Within GGA-PBE, TiIn$_{2}$Cl$_{6}$ (Fm$\bar{3}$m, No. 225) is found to have a calculated minimum direct energy gap of 1.84 eV.
Ba$_{3}$SiTeS$_{4}$ (Pnma, No. 62) was studied in HSEsol, where its calculated minimum direct energy gap equals 3.49 eV, its density ρ equals 4.38 g/cm^3 and its energy above the convex hull of competing phases equals 34 meV/atom.
BiLuCsF$_{7}$ (Imma, No. 74) was studied in HSE, where its calculated minimum direct energy gap equals 6.48 eV.
Within HSE, Mn4Sb2Te (I-4m2) is found to have a calculated minimum direct energy gap of 1.06 eV.